With BLYP, we obtain for the ordered InP0.5As0.5 (11-20) surface (#156) (8.4 Å thick film) an electron affinity of 3.7 eV. Calculations on an ultrathin sheet of skippenite (Bi2Se2Te) (3 layers thick) with PBE+D3(BJ) yield an electron affinity of 4.8 eV. With DFT-PBE, we obtain for an ultrathin sheet of BiSbSeTe2 (remark: doubtful) an electron affinity of 4.4 eV. Calculations on the Ge2SbAuTe5 (11-20) surface (#156) (4.2 Å thick film) with DFT (LDA) yield an electron affinity of 4.3 eV. With PBE0@PBE, we obtain for a (11-20) film of AlBN2 (about 7 Å thick (on the ordered crystal's own axes)) an electron affinity of 1.8 eV. Calculations on a sheet of InGaSeTe (R3m) (2 layers) with PBE+D3 (remark: doubtful) yield an electron affinity of 4.5 eV. Calculations on the InYTeSe (11-20) surface (#160) (6.3 Å thick film) with DFT-HSE06 yield an electron affinity of 2.9 eV. With HSE06@PBE, we obtain for the sodium sulfide (110) surface (#225) (11.3 Å thick film) an electron affinity of 2.1 eV. With HSE06@PBE, we obtain for the ordered Ga0.5Al0.5P (11-20) surface (#156) (3.8 Å thick film) an electron affinity of 3.5 eV. Calculations on the (11-20) surface of SnGe2SeTe2 (P3m1) (4.2 Å film) with DFT-PBE yield an electron affinity of 3.9 eV. With DFT-PBE, we obtain for the Pb3S2Se (11-20) surface (#164) (4.2 Å thick film) an electron affinity of 3.0 eV. With vdW-DF-cx, we obtain for the t-hafnium oxide (100) surface (5.3 Å thick film) an electron affinity of 2.0 eV. Measurements on HfO2 (phase not stated) find an electron affinity of 2.7 eV. Calculations on the wurtzite gallium phosphide (11-20) surface (3.8 Å thick film) with DFT-PBEsol yield an electron affinity of 3.9 eV. Experiment gives GaP (F-43m) an electron affinity of 4 eV (300 K). Calculations on the ordered Mg0.5Zn0.5O (110) surface (#123) (8.5 Å thick film) with DFT-HSE06 yield an electron affinity of 2.6 eV. Calculations on the ordered Ga0.5Al0.5As (010) surface (#8) (6.0 Å thick film) with DFT-PBEsol yield an electron affinity of 5.0 eV. Calculations on a sheet of GaTe (R3m) (2 layers) with HSE06@PBE (remark: doubtful) yield an electron affinity of 3.8 eV. With DFT (LDA), we obtain for the zinc-blende Si0.5Ge0.5 (110) surface (9.8 Å thick hydrogen-passivated film) an electron affinity of 3.6 eV. Calculations on the ordered MgS0.5Se0.5 (11-20) surface (#160) (8.3 Å thick film) with DFT-r2SCAN yield an electron affinity of 3.0 eV. With DFT-PBE, we obtain for an ultrathin sheet of alpha-molybdenum trioxide (2 layers thick) an electron affinity of 6.7 eV. As measured, MoO3 (Pnma) has an electron affinity of 6.4 eV. With optB86b-vdW, we obtain for the fluorite cadmium fluoride (110) surface (9.4 Å thick film) an electron affinity of 4.4 eV. When CdF2 (fluorite, Fm-3m) is measured, the electron affinity is 4 eV (single crystal, photoemission yield). With DFT-PBEsol, we obtain for the Zn2MgO3 (010) surface (#44) (19.4 Å thick film) an electron affinity of 4.7 eV. Calculations on an ultrathin sheet of gold(I) sulfate (#70) (4 layers thick) with r2SCAN+rVV10 yield an electron affinity of 4.3 eV. With DFT-r2SCAN, we obtain for the (001) surface of rock-salt AgCl (Fm-3m) (5.5 Å film) an electron affinity of 4.1 eV. Measurements on AgCl (Fm-3m) find an electron affinity of 3 eV. With DFT (LDA), we obtain for an ultrathin sheet of SnSb2Te4 (#166) (2 layers thick) an electron affinity of 4.5 eV. Calculations on the aluminum arsenide (110) surface (4.1 Å thick film) with DFT-PBE yield an electron affinity of 3.7 eV. Experiment gives AlAs (zincblende, F-43m) an electron affinity of 3.5 eV (298 K). Calculations on an ultrathin sheet of GST124 (#160) (number of layers: 1) with DFT-r2SCAN (remark: doubtful) yield an electron affinity of 4.1 eV. With DFT-HSE06, we obtain for the AlGaNP (11-20) surface (#156) (10.6 Å thick film) an electron affinity of 4.3 eV. With HSE06@PBE, we obtain for the hexagonal lithium zinc antimonide (10-10) surface (15.5 Å thick film) an electron affinity of 3.7 eV. With PBE+D3(BJ), we obtain for an ultrathin sheet of ordered Mo0.5W0.5S2 (#8) (number of layers: 1) an electron affinity of 4.0 eV. Calculations on an ultrathin sheet of ordered Hf0.5Zr0.5S2 (#12) (2 layers thick) with HSE06@PBE yield an electron affinity of 4.9 eV. With DFT-PBEsol, we obtain for a substitutional antimony impurity at the cadmium site in a sheet of cadmium chloride (doped with 14.3% antimony) an electron affinity of 3.9 eV. Calculations on the Ba2PCl (11-20) surface (#166) (9.2 Å thick film) with DFT-PBE yield an electron affinity of 1.8 eV.